DFT results

Calculations on KRh3PbS2 (R-3m) with r²SCAN yield a net spin moment of 0.0 μB per atom. With HSE06, we obtain for rock-salt CaTe (Fm-3m) a calculated min. direct gap of 3.51 eV. With r²SCAN, we obtain for HgAgF$_4$ (I4/mcm, #140) a maximum local moment m$_{max}$ of 0.57 μB, a magnetization of 0.00 T and an energy by which FM order is favored over the best competing order of -4 meV per magnetic atom. With r²SCAN, we obtain for thallium tetrachlorozincate (Tl$_2$ZnCl$_4$) (I$\bar{4}$2m, #121) a net spin moment of 0.0 μB per atom. With PBE, we obtain for BaWO4 (I41/amd) a crystal density of 5.39 g/cm3, an E$_{hull}$ (compound itself excluded from the hull) of 13 meV/atom and a cohesive energy E$_c$ of 6.47 eV per atom. Experiment gives BaWO4 (tetragonal, I41/a) a density of 6.4 g/cm³. With PBE force theorem, mean field, we obtain for NaFeO2 (Pna21) (transition: Néel) a T_N (MFA, magnetic force theorem) of 2240 K. Calculations on Cr$_2$FeLiO$_8$ (C2/m, #12) with r²SCAN+U yield an average volume per atom of 12 Å³/atom. Calculations on Rh$_3$Sc (Pm$\bar{3}$m, #221) with PBE yield a shear modulus G of 85.5 GPa and an elastic modulus of 223 GPa. With r²SCAN+rVV10, we obtain for AgMnP2S6 (C2) a maximum local moment m$_{max}$ of 3.85 μB, a magnetization of 0.00 T and an energy by which FM order is favored over the best competing order of -3 meV per magnetic atom. Calculations on YbLu2Te4 (Cmmm) with r²SCAN+rVV10 yield an average volume per atom of 31 Å³/atom. Calculations on OsIrB2 (Pmm2) with r²SCAN yield a shear modulus G of 151.8 GPa and an elastic modulus of 398 GPa. Calculations on SrSO4 (I41/a) with HSE06 yield a calculated E$_g$ of 8.0 eV.